Calculated properties

orthorhombic Mg₃V₂O₈ (Cmce) was studied in r2SCAN+rVV10, quasi-harmonic to first order, where its mean linear thermal expansion at 300 K by r2SCAN equals 8.1 10⁻⁶/K, its mean linear thermal expansion from 300 to 1000 K by r2SCAN equals 9.8 10⁻⁶/K, its mean Grüneisen parameter at 300 K by r2SCAN equals 1.07 and its thermal pressure coefficient at 300 K by r2SCAN equals 2.89 MPa/K.